Relaxed structures from a DFT study of SiH3N(CH3)2 adsorbed on Si-terminated NbSi2(10-12) precovered with 7.8 CH3 per nm²

They can include metastable forms and reference structures, such as a clean host or a free molecule. Learned potentials proposed many of the starting structures, and made any amorphous part.

A slab (C14H45NNb27Si61), relaxed in rev-vdW-DF2 with the first 45 atoms held:
148
Lattice="14.3393 0 0 -4.658 10.7008 0 0 0 27.5" pbc="T T F"
Si 10.837 1.617 6
Si 6.56 2.243 6.037
Si -0.275 5.184 6
Si 9.787 5.81 6.037
Si 2.952 8.751 6
Si -1.325 9.377 6.037
Si 13.782 0.504 6.487
Si 2.67 4.071 6.487
Si 5.897 7.638 6.487
Nb 8.364 0.541 6.881
Si 4.105 1.081 6.863
Nb 11.592 4.108 6.881
Si 7.332 4.648 6.863
Nb 0.479 7.674 6.881
Si 10.559 8.215 6.863
Nb 0.284 2.986 7.313
Nb 3.511 6.553 7.313
Nb 6.738 10.12 7.313
Nb 1.702 0.082 7.744
Nb 4.929 3.648 7.744
Nb 8.156 7.215 7.744
Si 9.119 3.031 7.763
Si -1.993 6.598 7.763
Si 1.234 10.165 7.763
Si 12.238 1.901 8.138
Si 1.126 5.468 8.138
Si 4.353 9.035 8.138
Si 6.803 2.023 8.588
Si 2.526 2.649 8.626
Si 10.03 5.59 8.588
Si 5.753 6.216 8.626
Si -1.082 9.157 8.588
Si 8.981 9.783 8.626
Si 9.748 0.911 9.076
Si -1.364 4.478 9.076
Si 1.863 8.045 9.076
Nb 4.331 0.947 9.47
Si 0.071 1.487 9.451
Nb 7.558 4.514 9.47
Si 3.298 5.054 9.451
Nb 10.785 8.081 9.47
Si 6.525 8.621 9.451
Nb 10.589 3.393 9.901
Nb -0.523 6.96 9.901
Nb 2.704 10.526 9.901
Nb 12.015 0.476 10.297
Nb 0.899 4.07 10.306
Si 8.306 7.02 10.317
Nb 4.121 7.613 10.266
Si -2.804 10.556 10.316
Si 5.129 3.466 10.37
Si 8.224 2.27 10.696
Si 11.429 5.873 10.683
Si 0.33 9.421 10.678
Si 12.842 3.078 11.128
Si 5.983 6.022 11.139
Si 2.695 2.421 11.219
Si 1.716 6.631 11.271
Si 9.207 9.575 11.296
Si 4.935 10.187 11.276
Si 5.743 1.375 11.796
Si 8.876 4.91 11.752
Si -2.213 8.463 11.786
Nb 6.793 8.523 11.949
Nb 0.308 1.416 11.961
Si 10.42 1.858 12.122
Nb 3.53 4.946 12.066
Si -0.739 5.481 12.136
Si 2.507 8.997 12.162
Nb 3.384 0.175 12.35
Nb 9.79 7.296 12.401
Nb 6.446 3.893 12.676
Si 12.373 0.537 12.846
Nb 11.194 4.38 12.755
Nb 0.045 8.025 12.785
Nb 7.983 0.883 12.852
Si 0.944 3.916 12.929
Si 4.457 7.791 12.857
Si 4.117 2.643 13.136
Si 7.474 6.33 13.271
Si -3.631 9.925 13.283
Si 8.91 3.193 13.495
Si -2.24 6.674 13.619
Si -1.194 2.827 13.741
Si 1.063 10.264 13.656
H 6.69 9.005 14.013
Si 4.952 5.761 14.066
C 7.133 10.031 14.206
H 1.958 7.612 14.32
H 3.126 0.547 14.424
Si 2.33 5.134 14.454
H 0.391 6.637 14.502
C 3.349 1.655 14.584
H 9.513 7.298 14.601
H 8.934 0.616 14.672
H 6.319 10.548 14.735
H 2.368 2.073 14.842
C 1.445 6.782 14.843
C 8.513 6.815 14.833
H 10.828 4.424 14.886
H 7.964 9.868 14.904
C 6.263 3.255 14.996
C 9.953 3.701 15.022
H 6.483 2.179 15.105
C -3.764 9.844 15.209
H 7.97 7.592 15.391
H 4.007 1.647 15.463
H 10.388 2.795 15.463
H 5.305 3.426 15.513
H 8.76 5.99 15.512
C -1.91 6.924 15.509
H 0.754 0.161 15.598
C -1.051 2.488 15.636
H 7.028 3.798 15.576
H 9.768 9.208 15.598
H -2.818 9.456 15.614
C 0.816 10.108 15.581
H 9.332 4.204 15.778
H -1.345 7.826 15.786
H -0.194 9.716 15.779
H 12.536 1.746 15.948
H -0.059 2.098 15.908
H -1.346 6.047 15.866
C 5.06 6.216 15.923
H 1.388 7.038 15.913
H -2.875 6.951 16.042
H 3.847 9.315 16.006
H 1.54 9.397 16.003
Si 8.698 0.084 16.12
H 5.577 0.359 16.118
H 5.981 6.796 16.085
H -1.232 3.416 16.203
C 2.395 4.319 16.185
H 4.207 6.842 16.225
H 3.185 3.572 16.317
H 1.43 3.848 16.427
H 7.58 0.903 16.644
H 5.099 5.329 16.569
H 2.564 5.12 16.92
H 6.183 9.125 16.927
N 10.016 0.348 17.19
H 7.389 10.401 17.242
C 6.371 10.049 17.491
H 11.083 2.104 17.761
H 9.305 2.243 17.785
C 10.145 1.563 17.982
H 6.356 9.803 18.57
H 10.144 1.319 19.06

A slab (C14H45NNb27Si61), relaxed in rev-vdW-DF2 with the first 45 atoms held:
148
Lattice="14.3393 0 0 -4.658 10.7008 0 0 0 27.5" pbc="T T F"
Si 10.837 1.617 6
Si 6.56 2.243 6.037
Si -0.275 5.184 6
Si 9.787 5.81 6.037
Si 2.952 8.751 6
Si -1.325 9.377 6.037
Si 13.782 0.504 6.487
Si 2.67 4.071 6.487
Si 5.897 7.638 6.487
Nb 8.364 0.541 6.881
Si 4.105 1.081 6.863
Nb 11.592 4.108 6.881
Si 7.332 4.648 6.863
Nb 0.479 7.674 6.881
Si 10.559 8.215 6.863
Nb 0.284 2.986 7.313
Nb 3.511 6.553 7.313
Nb 6.738 10.12 7.313
Nb 1.702 0.082 7.744
Nb 4.929 3.648 7.744
Nb 8.156 7.215 7.744
Si 9.119 3.031 7.763
Si -1.993 6.598 7.763
Si 1.234 10.165 7.763
Si 12.238 1.901 8.138
Si 1.126 5.468 8.138
Si 4.353 9.035 8.138
Si 6.803 2.023 8.588
Si 2.526 2.649 8.626
Si 10.03 5.59 8.588
Si 5.753 6.216 8.626
Si -1.082 9.157 8.588
Si 8.981 9.783 8.626
Si 9.748 0.911 9.076
Si -1.364 4.478 9.076
Si 1.863 8.045 9.076
Nb 4.331 0.947 9.47
Si 0.071 1.487 9.451
Nb 7.558 4.514 9.47
Si 3.298 5.054 9.451
Nb 10.785 8.081 9.47
Si 6.525 8.621 9.451
Nb 10.589 3.393 9.901
Nb -0.523 6.96 9.901
Nb 2.704 10.526 9.901
Nb 12.009 0.487 10.292
Si 5.057 3.433 10.336
Si 8.321 6.999 10.317
Nb 4.133 7.644 10.283
Si -2.772 10.596 10.345
Nb 0.913 4.067 10.405
Si 8.194 2.292 10.688
Si 11.422 5.864 10.676
Si 0.327 9.419 10.715
Si 1.747 6.672 11.098
Si 4.952 10.211 11.134
Si 5.966 6.012 11.22
Si 9.162 9.542 11.244
Si 12.835 3.054 11.281
Si 2.667 2.461 11.479
Si 5.627 1.36 11.844
Si 8.916 4.895 11.788
Si -2.161 8.467 11.773
Nb 0.235 1.299 11.986
Nb 3.57 5.025 11.955
Si -0.771 5.439 12.043
Nb 6.734 8.534 11.973
Si 10.382 1.897 12.133
Si 2.545 8.998 12.12
Nb 6.578 3.79 12.38
Nb 9.821 7.31 12.413
Nb 3.312 0.152 12.552
Nb 7.955 0.802 12.776
Nb 11.168 4.44 12.81
Si 4.45 7.583 12.847
Nb 0.176 7.883 12.834
Si 12.05 0.32 12.928
Si 1.291 4.986 13.232
Si 7.424 6.337 13.174
Si -3.731 9.832 13.179
Si 4.238 2.9 13.352
Si -2.185 6.709 13.536
Si 1.032 10.256 13.547
Si 8.867 3.075 13.601
Si 5.249 9.97 13.768
Si 2.453 6.999 13.962
H -1.514 4.031 14.241
Si 13.569 1.644 14.332
H 11.41 2.843 14.443
H 9.546 7.732 14.484
H 6.385 4.326 14.562
C 9.847 8.825 14.627
C 6.676 5.413 14.681
C 12.428 3.131 14.767
C 3.012 0.136 14.89
H 7.633 0.808 14.892
H 1.042 3.168 14.927
H -0.281 8.031 14.912
H 8.899 9.298 14.922
C 1.012 4.268 14.994
H 5.749 5.922 14.981
C -1.18 7.337 15.044
C 6.659 0.229 15.054
H 2.233 0.882 15.116
C 4.131 3.026 15.267
H -1.986 9.882 15.316
C 9.228 3.512 15.447
H 3.905 0.416 15.466
H 4.169 4.098 15.51
H 0.079 4.575 15.48
H 7.39 5.416 15.517
H -3.814 8.768 15.491
H 6.041 0.92 15.641
H 9.736 4.478 15.614
H 1.851 4.583 15.625
H -0.801 6.476 15.611
C 5.588 9.656 15.635
H 3.217 2.599 15.694
H -1.832 7.932 15.701
H 2.303 10.086 15.69
H 4.993 2.546 15.753
H 12.373 3.403 15.833
H 6.319 8.844 15.78
H 9.853 2.718 15.881
C 2.764 6.994 15.851
H 8.274 3.524 15.996
C 13.846 0.947 16.095
H 5.996 10.58 16.076
H 0.314 0.212 16.165
H 3.529 6.261 16.153
H 3.121 7.989 16.156
H 4.668 9.404 16.182
H 1.837 6.782 16.404
H 12.926 0.514 16.52
H -0.215 1.808 16.727
H 11.6 5.236 17.245
H 9.16 6.295 17.162
H 8.738 8.026 17.168
C 9.246 7.229 17.738
N 10.651 7.571 17.939
H -4.018 9.651 18.069
Si -2.591 6.278 18.304
H -1.209 6.838 18.311
C -3.515 8.846 18.63
H 8.696 7.098 18.693
H -2.447 9.1 18.699
H 11.503 5.618 19.632
H 10.401 8.839 19.656

A slab (C14H45NNb27Si61), relaxed in rev-vdW-DF2 with the first 45 atoms held:
148
Lattice="14.3393 0 0 -4.658 10.7008 0 0 0 27.5" pbc="T T F"
Si 10.837 1.617 6
Si 6.56 2.243 6.037
Si -0.275 5.184 6
Si 9.787 5.81 6.037
Si 2.952 8.751 6
Si -1.325 9.377 6.037
Si 13.782 0.504 6.487
Si 2.67 4.071 6.487
Si 5.897 7.638 6.487
Nb 8.364 0.541 6.881
Si 4.105 1.081 6.863
Nb 11.592 4.108 6.881
Si 7.332 4.648 6.863
Nb 0.479 7.674 6.881
Si 10.559 8.215 6.863
Nb 0.284 2.986 7.313
Nb 3.511 6.553 7.313
Nb 6.738 10.12 7.313
Nb 1.702 0.082 7.744
Nb 4.929 3.648 7.744
Nb 8.156 7.215 7.744
Si 9.119 3.031 7.763
Si -1.993 6.598 7.763
Si 1.234 10.165 7.763
Si 12.238 1.901 8.138
Si 1.126 5.468 8.138
Si 4.353 9.035 8.138
Si 6.803 2.023 8.588
Si 2.526 2.649 8.626
Si 10.03 5.59 8.588
Si 5.753 6.216 8.626
Si -1.082 9.157 8.588
Si 8.981 9.783 8.626
Si 9.748 0.911 9.076
Si -1.364 4.478 9.076
Si 1.863 8.045 9.076
Nb 4.331 0.947 9.47
Si 0.071 1.487 9.451
Nb 7.558 4.514 9.47
Si 3.298 5.054 9.451
Nb 10.785 8.081 9.47
Si 6.525 8.621 9.451
Nb 10.589 3.393 9.901
Nb -0.523 6.96 9.901
Nb 2.704 10.526 9.901
Nb 12.011 0.488 10.284
Si 5.073 3.454 10.339
Si 8.315 6.993 10.323
Nb 4.137 7.639 10.291
Si -2.778 10.577 10.333
Nb 0.909 4.071 10.409
Si 8.2 2.308 10.675
Si 11.421 5.859 10.676
Si 0.326 9.413 10.729
Si 1.743 6.665 11.099
Si 4.958 10.21 11.119
Si 9.172 9.539 11.216
Si 12.849 3.058 11.263
Si 5.963 5.992 11.314
Si 2.677 2.434 11.38
Si 5.651 1.37 11.773
Si -2.149 8.432 11.78
Si 8.864 4.89 11.851
Nb 0.263 1.305 11.979
Nb 3.533 5.009 11.969
Nb 6.752 8.542 11.953
Si 10.371 1.895 12.116
Si -0.789 5.49 12.102
Si 2.596 8.99 12.124
Nb 9.844 7.303 12.381
Nb 3.357 0.112 12.479
Nb 6.535 3.737 12.506
Nb 7.979 0.823 12.737
Nb 11.155 4.433 12.772
Si 12.06 0.328 12.9
Si 4.484 7.583 12.856
Nb 0.201 7.941 12.942
Si -3.744 9.819 13.158
Si 4.114 2.824 13.309
Si 1.256 4.945 13.262
Si 7.469 6.398 13.308
Si 1.139 10.332 13.485
Si 8.902 3.078 13.635
Si -2.201 6.661 13.72
Si 5.257 9.995 13.742
Si 2.493 6.934 13.959
H -1.46 3.979 14.206
Si 13.601 1.604 14.321
H 3.12 0.166 14.374
H 11.45 2.81 14.357
H 9.513 7.737 14.423
C 9.676 8.861 14.545
C 12.458 3.087 14.719
H 8.665 9.276 14.659
H 7.675 0.967 14.823
C 6.225 3.884 14.811
H 0.004 7.976 14.801
Si -1.005 9.361 14.8
C 6.739 0.332 14.989
H 5.372 4.54 15.038
H 2.485 2.23 15.084
C 3.529 2.569 15.113
H 0.662 3.349 15.147
C 0.857 4.425 15.071
H -2.334 8.77 15.094
C 7.28 6.639 15.203
H 6.023 2.914 15.285
H 7.08 4.305 15.336
H 7.509 7.69 15.417
C 9.325 3.318 15.503
H 0.006 4.987 15.474
H 6.258 6.433 15.547
H 10.211 8.894 15.503
H 6.082 0.98 15.582
H 4.123 1.8 15.625
C -2.265 6.402 15.648
C 5.466 9.858 15.647
H 2.423 10.198 15.613
H 3.596 3.502 15.69
H 1.737 4.631 15.69
H 10.049 2.548 15.802
H 12.374 3.338 15.787
H 9.744 4.304 15.762
H 7.979 6.018 15.783
C 2.999 6.81 15.803
H 11.963 5.334 15.882
H 3.743 6.007 15.925
H 10.451 0.144 16.013
H 6.199 9.105 15.964
C 13.842 0.894 16.082
H 8.414 3.167 16.099
H 11.189 6.915 16.05
H 3.478 7.749 16.117
H 4.505 9.632 16.135
H 0.316 0.166 16.167
H -1.375 6.782 16.169
N -0.462 9.852 16.397
H 12.92 0.432 16.471
H 2.151 6.61 16.472
H 1.222 8.601 16.519
H 2.478 0.358 16.637
H -0.256 1.746 16.74
C 0.51 9.112 17.176
C -1.462 10.488 17.242
H 0.034 8.342 17.822
H -2.031 9.747 17.843
H 1.077 9.791 17.841
H 3.673 0.495 17.944

A slab (C14H45NNb27Si61), relaxed in rev-vdW-DF2 with the first 45 atoms held:
148
Lattice="14.3393 0 0 -4.658 10.7008 0 0 0 27.5" pbc="T T F"
Si 10.837 1.617 6
Si 6.56 2.243 6.037
Si -0.275 5.184 6
Si 9.787 5.81 6.037
Si 2.952 8.751 6
Si -1.325 9.377 6.037
Si 13.782 0.504 6.487
Si 2.67 4.071 6.487
Si 5.897 7.638 6.487
Nb 8.364 0.541 6.881
Si 4.105 1.081 6.863
Nb 11.592 4.108 6.881
Si 7.332 4.648 6.863
Nb 0.479 7.674 6.881
Si 10.559 8.215 6.863
Nb 0.284 2.986 7.313
Nb 3.511 6.553 7.313
Nb 6.738 10.12 7.313
Nb 1.702 0.082 7.744
Nb 4.929 3.648 7.744
Nb 8.156 7.215 7.744
Si 9.119 3.031 7.763
Si -1.993 6.598 7.763
Si 1.234 10.165 7.763
Si 12.238 1.901 8.138
Si 1.126 5.468 8.138
Si 4.353 9.035 8.138
Si 6.803 2.023 8.588
Si 2.526 2.649 8.626
Si 10.03 5.59 8.588
Si 5.753 6.216 8.626
Si -1.082 9.157 8.588
Si 8.981 9.783 8.626
Si 9.748 0.911 9.076
Si -1.364 4.478 9.076
Si 1.863 8.045 9.076
Nb 4.331 0.947 9.47
Si 0.071 1.487 9.451
Nb 7.558 4.514 9.47
Si 3.298 5.054 9.451
Nb 10.785 8.081 9.47
Si 6.525 8.621 9.451
Nb 10.589 3.393 9.901
Nb -0.523 6.96 9.901
Nb 2.704 10.526 9.901
Nb 12.009 0.487 10.293
Si 5.058 3.434 10.334
Si 8.321 6.999 10.317
Nb 4.133 7.645 10.284
Si -2.774 10.596 10.344
Nb 0.913 4.066 10.405
Si 8.194 2.293 10.685
Si 11.424 5.864 10.676
Si 0.327 9.418 10.715
Si 1.747 6.673 11.1
Si 4.953 10.211 11.132
Si 5.967 6.012 11.22
Si 9.161 9.541 11.245
Si 12.835 3.054 11.281
Si 2.667 2.461 11.477
Si 5.625 1.361 11.843
Si 8.917 4.896 11.789
Si -2.16 8.466 11.775
Nb 0.234 1.299 11.988
Nb 3.572 5.026 11.954
Si -0.768 5.437 12.044
Nb 6.734 8.534 11.975
Si 10.38 1.896 12.134
Si 2.545 8.999 12.116
Nb 6.581 3.789 12.377
Nb 9.822 7.309 12.413
Nb 3.312 0.152 12.548
Nb 7.952 0.805 12.771
Nb 11.169 4.441 12.807
Si 4.45 7.587 12.848
Nb 0.179 7.88 12.837
Si 12.05 0.322 12.93
Si 1.295 4.981 13.232
Si 7.424 6.335 13.174
Si -3.735 9.832 13.18
Si 4.242 2.899 13.346
Si -2.183 6.708 13.534
Si 1.032 10.253 13.546
Si 8.872 3.075 13.607
Si 5.246 9.974 13.765
Si 2.457 6.994 13.966
H -1.51 4.032 14.242
Si 13.569 1.642 14.339
H 11.409 2.853 14.454
H 9.56 7.731 14.499
H 6.391 4.318 14.557
C 9.841 8.828 14.636
C 6.685 5.403 14.68
C 12.43 3.137 14.773
C 3.015 0.145 14.88
H 7.595 0.872 14.881
H 1.047 3.158 14.92
H -0.262 7.984 14.929
H 8.891 9.293 14.932
C 6.678 0.207 15.044
C 1.025 4.258 14.991
H 5.759 5.911 14.988
H 2.231 0.885 15.107
C -1.189 7.326 15.057
C 4.15 3.002 15.257
H -1.977 9.889 15.305
H 3.905 0.431 15.456
C 9.198 3.466 15.471
H 4.238 4.066 15.523
H 0.097 4.569 15.486
H 7.403 5.401 15.511
H -3.814 8.801 15.498
H 1.871 4.564 15.617
H -0.845 6.461 15.643
C 5.571 9.672 15.637
H 2.407 10.046 15.605
H 6.043 0.808 15.712
H 4.985 2.467 15.734
H 3.216 2.612 15.675
H 9.673 4.44 15.677
H -1.826 7.957 15.693
H 12.382 3.41 15.839
H 6.3 8.863 15.797
H 9.839 2.675 15.886
C 2.778 6.97 15.855
H 8.236 3.43 16.006
C 13.842 0.954 16.106
H 3.528 6.218 16.145
H 5.975 10.601 16.073
H 0.299 0.207 16.192
H 3.158 7.954 16.168
H 4.646 9.426 16.179
H 1.849 6.771 16.412
H 12.916 0.541 16.536
H -0.206 1.818 16.729
H 0.862 9.343 17.321
H -0.835 9.736 17.683
H 7.281 0.26 17.923
H 2.741 1.392 17.983
C 0.196 9.834 18.053
N 5.206 0.54 18.192
H 4.502 3.03 18.543
C 6.581 0.737 18.633
H 6.821 1.81 18.669
Si 3.99 1.645 18.756
H 0.282 9.275 19.009
H 6.777 0.305 19.636
H 3.671 1.496 20.218

A slab (C14H45NNb27Si61), relaxed in rev-vdW-DF2 with the first 45 atoms held:
148
Lattice="14.3393 0 0 -4.658 10.7008 0 0 0 27.5" pbc="T T F"
Si 10.837 1.617 6
Si 6.56 2.243 6.037
Si -0.275 5.184 6
Si 9.787 5.81 6.037
Si 2.952 8.751 6
Si -1.325 9.377 6.037
Si 13.782 0.504 6.487
Si 2.67 4.071 6.487
Si 5.897 7.638 6.487
Nb 8.364 0.541 6.881
Si 4.105 1.081 6.863
Nb 11.592 4.108 6.881
Si 7.332 4.648 6.863
Nb 0.479 7.674 6.881
Si 10.559 8.215 6.863
Nb 0.284 2.986 7.313
Nb 3.511 6.553 7.313
Nb 6.738 10.12 7.313
Nb 1.702 0.082 7.744
Nb 4.929 3.648 7.744
Nb 8.156 7.215 7.744
Si 9.119 3.031 7.763
Si -1.993 6.598 7.763
Si 1.234 10.165 7.763
Si 12.238 1.901 8.138
Si 1.126 5.468 8.138
Si 4.353 9.035 8.138
Si 6.803 2.023 8.588
Si 2.526 2.649 8.626
Si 10.03 5.59 8.588
Si 5.753 6.216 8.626
Si -1.082 9.157 8.588
Si 8.981 9.783 8.626
Si 9.748 0.911 9.076
Si -1.364 4.478 9.076
Si 1.863 8.045 9.076
Nb 4.331 0.947 9.47
Si 0.071 1.487 9.451
Nb 7.558 4.514 9.47
Si 3.298 5.054 9.451
Nb 10.785 8.081 9.47
Si 6.525 8.621 9.451
Nb 10.589 3.393 9.901
Nb -0.523 6.96 9.901
Nb 2.704 10.526 9.901
Nb 12.009 0.491 10.283
Si 5.06 3.43 10.311
Si 8.323 7 10.321
Nb 4.132 7.648 10.293
Si -2.777 10.571 10.338
Nb 0.904 4.072 10.412
Si 8.207 2.281 10.698
Si 11.417 5.856 10.685
Si 0.326 9.415 10.731
Si 1.752 6.662 11.095
Si 4.955 10.222 11.133
Si 9.176 9.533 11.21
Si 12.849 3.046 11.267
Si 5.965 6.034 11.258
Si 2.671 2.437 11.385
Si 5.68 1.374 11.79
Si 8.88 4.869 11.777
Si -2.151 8.421 11.787
Nb 6.752 8.55 11.945
Nb 0.266 1.285 11.99
Nb 3.574 5.002 11.973
Si 10.379 1.922 12.146
Si -0.81 5.474 12.1
Si 2.596 8.985 12.107
Nb 6.503 3.812 12.435
Nb 9.831 7.299 12.392
Nb 3.363 0.113 12.487
Nb 8.014 0.815 12.791
Nb 11.142 4.396 12.79
Si 12.079 0.337 12.872
Si 4.486 7.595 12.86
Nb 0.196 7.932 12.925
Si 1.269 4.905 13.22
Si -3.761 9.785 13.172
Si 4.134 2.791 13.292
Si 7.415 6.396 13.255
Si 1.157 10.304 13.481
Si 8.654 3.148 13.759
Si -2.199 6.634 13.761
Si 5.313 10.023 13.766
Si 2.483 6.908 13.935
H -1.589 3.829 14.17
Si 13.667 1.526 14.349
H 3.119 0.226 14.373
H 9.438 7.684 14.417
H 5.963 4.128 14.532
H 11.456 2.568 14.577
C 9.634 8.805 14.551
H 8.632 9.235 14.683
C 12.465 2.94 14.791
C 6.883 3.553 14.832
H 10.639 4.701 14.81
H -0.003 8.023 14.784
Si -1.033 9.381 14.77
H 7.731 0.82 14.894
C 6.793 0.175 15.017
H 0.767 3.231 15.035
C 9.692 4.144 15.047
C 0.905 4.321 15.013
H -2.363 8.769 15.041
C 6.975 6.624 15.122
C 3.803 2.643 15.173
H 2.746 2.388 15.32
H 6.529 2.614 15.259
H 5.956 6.268 15.333
H 7.003 7.701 15.32
H 0.028 4.82 15.441
H 9.059 4.953 15.424
H 10.181 8.81 15.502
H 2.491 9.978 15.54
H 4.4 1.847 15.638
H 7.296 4.163 15.638
H 1.778 4.546 15.635
H 6.147 0.748 15.694
H 4.016 3.596 15.683
C -2.134 6.439 15.701
C 5.574 9.895 15.671
H 12.5 3.278 15.838
H 7.664 6.146 15.833
C 2.936 6.781 15.794
H 9.971 3.484 15.882
H 3.7 6.003 15.948
H -1.992 5.382 15.969
H 6.59 9.583 15.952
H 10.052 0.197 16.093
C 13.916 0.814 16.107
H 11.237 6.752 16.123
H 3.366 7.736 16.134
H 4.863 9.199 16.141
H 0.345 0.04 16.194
H -1.341 7.021 16.188
H 2.067 6.55 16.426
N -0.506 9.865 16.379
H 12.974 0.425 16.526
H 2.489 0.451 16.57
H 1.117 8.541 16.556
H -0.117 1.665 16.739
C 0.418 9.097 17.19
C -1.495 10.552 17.195
H -0.103 8.364 17.843
H -2.114 9.843 17.786
H 1.005 9.764 17.849
H 3.656 0.539 17.907

A slab (C14H45NNb27Si61), relaxed in rev-vdW-DF2 with the first 45 atoms held:
148
Lattice="14.3393 0 0 -4.658 10.7008 0 0 0 27.5" pbc="T T F"
Si 10.837 1.617 6
Si 6.56 2.243 6.037
Si -0.275 5.184 6
Si 9.787 5.81 6.037
Si 2.952 8.751 6
Si -1.325 9.377 6.037
Si 13.782 0.504 6.487
Si 2.67 4.071 6.487
Si 5.897 7.638 6.487
Nb 8.364 0.541 6.881
Si 4.105 1.081 6.863
Nb 11.592 4.108 6.881
Si 7.332 4.648 6.863
Nb 0.479 7.674 6.881
Si 10.559 8.215 6.863
Nb 0.284 2.986 7.313
Nb 3.511 6.553 7.313
Nb 6.738 10.12 7.313
Nb 1.702 0.082 7.744
Nb 4.929 3.648 7.744
Nb 8.156 7.215 7.744
Si 9.119 3.031 7.763
Si -1.993 6.598 7.763
Si 1.234 10.165 7.763
Si 12.238 1.901 8.138
Si 1.126 5.468 8.138
Si 4.353 9.035 8.138
Si 6.803 2.023 8.588
Si 2.526 2.649 8.626
Si 10.03 5.59 8.588
Si 5.753 6.216 8.626
Si -1.082 9.157 8.588
Si 8.981 9.783 8.626
Si 9.748 0.911 9.076
Si -1.364 4.478 9.076
Si 1.863 8.045 9.076
Nb 4.331 0.947 9.47
Si 0.071 1.487 9.451
Nb 7.558 4.514 9.47
Si 3.298 5.054 9.451
Nb 10.785 8.081 9.47
Si 6.525 8.621 9.451
Nb 10.589 3.393 9.901
Nb -0.523 6.96 9.901
Nb 2.704 10.526 9.901
Nb 12.002 0.479 10.283
Si 5.063 3.443 10.33
Si 8.326 7.007 10.321
Nb 4.131 7.64 10.283
Si -2.797 10.589 10.331
Nb 0.911 4.069 10.403
Si 8.201 2.295 10.683
Si 11.425 5.867 10.673
Si 0.33 9.412 10.712
Si 1.746 6.668 11.097
Si 4.954 10.205 11.126
Si 5.967 6.007 11.219
Si 12.847 3.035 11.279
Si 9.186 9.557 11.284
Si 2.666 2.472 11.451
Si 5.66 1.357 11.792
Si 8.915 4.903 11.787
Si -2.191 8.486 11.789
Nb 0.255 1.268 12.009
Nb 3.57 5.022 11.959
Si -0.771 5.444 12.041
Nb 6.735 8.526 11.973
Si 10.383 1.89 12.128
Si 2.545 8.991 12.121
Nb 3.35 0.167 12.415
Nb 6.58 3.784 12.382
Nb 9.821 7.308 12.43
Nb 7.957 0.8 12.765
Nb 11.172 4.434 12.792
Si 4.449 7.574 12.846
Nb 0.178 7.883 12.838
Si 12.038 0.3 12.917
Si 1.286 5.003 13.227
Si 7.416 6.321 13.178
Si 4.235 2.87 13.32
Si -2.195 6.701 13.532
Si -3.596 9.953 13.456
Si 1.034 10.272 13.537
Si 8.88 3.075 13.606
Si 5.228 9.946 13.752
Si 2.456 7.001 13.971
H -1.497 4.013 14.185
Si 13.515 1.606 14.343
H 9.442 7.706 14.442
H 11.392 2.879 14.461
H 6.353 4.284 14.54
H 3.276 0.478 14.583
C 9.721 8.794 14.64
C 12.427 3.147 14.749
C 6.666 5.367 14.672
H 7.716 0.77 14.845
H 8.738 9.253 14.824
C -2.257 10.52 14.816
H 0.945 3.175 14.888
C 6.691 0.278 15.012
C 0.988 4.273 14.979
H 5.744 5.88 14.985
H -0.293 7.957 14.959
C -1.2 7.273 15.071
C 3.978 2.798 15.228
H 1.765 0.48 15.422
H -1.848 9.724 15.446
H 2.95 2.522 15.493
C 9.17 3.411 15.489
H 0.079 4.624 15.48
H 7.385 5.345 15.503
H 6.127 1.045 15.555
H 4.177 3.803 15.632
H 1.852 4.526 15.605
H -0.829 6.392 15.611
H 10.275 8.706 15.587
C 5.515 9.646 15.629
H 4.649 2.089 15.73
H 9.62 4.388 15.728
H -1.855 7.842 15.745
H 2.274 10.157 15.703
H 12.409 3.45 15.808
H 6.242 8.837 15.807
H 9.827 2.622 15.886
C 2.78 6.971 15.855
H 8.203 3.333 16.01
C 13.635 0.946 16.145
H 3.617 6.308 16.127
H 4.572 9.396 16.137
H 5.905 10.574 16.079
H 3.029 7.99 16.19
H 9.5 10.699 16.302
H 1.882 6.653 16.404
H 12.624 0.855 16.575
H -0.178 1.723 16.727
H 0.036 10.549 17.431
H 6.871 1.211 17.935
H 8.535 0.577 17.967
H 0.411 8.178 17.97
Si 0.66 9.589 18.389
N 2.374 9.853 18.372
C 7.545 0.514 18.454
H 4.254 8.921 18.586
H 2.854 7.866 18.895
C 3.244 8.885 19.03
H 7.661 0.862 19.5
H 0.009 9.789 19.729
H 3.348 9.077 20.117
